Computed values

| compound | symmetry | case | method | remark | result |
|---|---|---|---|---|---|
| ZB indium arsenide | - | hafnium-for-indium substitution, charge state +1 | HSE | - | on-site IFC of Hf (isotropic) 12.7 eV/Å² |
| diamond cubic silicon | Fd-3m, No. 227 | hafnium on a lattice site, neutral, Hf relaxed off-center | r²SCAN | - | on-site force constant of Hf along the softest direction 4.5 eV/Å²; middle eigenvalue of the on-site force-constant matrix of Hf 17.5 eV/Å²; maximum principal value of the onsite force-constant tensor Φii of the hafnium atom 17.5 eV/Å² |
| indium gallium zinc oxide (ZnInGaO4) | R3m, No. 160 | hafnium-for-indium substitution, ordered structure, +1 charge state | r²SCAN | - | on-site force constant of Hf along the softest direction 11.8 eV/Å²; middle eigenvalue of the on-site force-constant matrix of Hf 22.6 eV/Å²; maximum principal value of the onsite force-constant tensor Φii of the hafnium atom 22.6 eV/Å² |
| corundum-type gallium oxide | - | hafnium-for-gallium substitution, charge state +1 | HSE | - | on-site force constant of Hf along the softest direction 25.1 eV/Å²; middle eigenvalue of the on-site force-constant matrix of Hf 29.5 eV/Å²; maximum principal value of the onsite force-constant tensor Φii of the hafnium atom 29.5 eV/Å² |
| α-Al2O3 | R-3c | Hf on Al's site, neutral, 1 unpaired electron | GGA-PBEsol | the force constants are rough; sensitive to a small gap between the defect's levels | on-site force constant of Hf along the softest direction 17.4 eV/Å²; middle eigenvalue of the on-site force-constant matrix of Hf 31.0 eV/Å²; maximum principal value of the onsite force-constant tensor Φii of the hafnium atom 31.0 eV/Å² |
| zinc-blende GeSi | F-43m, No. 216 | hafnium-for-germanium substitution, ordered structure, neutral charge state, off-center Hf | GGA-PBEsol | from a small supercell, whose images affect the defect strongly | on-site force constant of Hf along the softest direction 6.0 eV/Å²; middle eigenvalue of the on-site force-constant matrix of Hf 15.7 eV/Å²; maximum principal value of the onsite force-constant tensor Φii of the hafnium atom 15.7 eV/Å² |
| magnesium oxide (MgO) | Fm-3m, No. 225 | hafnium-for-magnesium substitution, charge state +2 | r²SCAN | - | on-site IFC of Hf (isotropic) 29.2 eV/Å² |
| zinc-blende indium phosphide | F-43m, No. 216 | hafnium-for-indium substitution, charge state +1 | r²SCAN | - | on-site IFC of Hf (isotropic) 14.1 eV/Å² |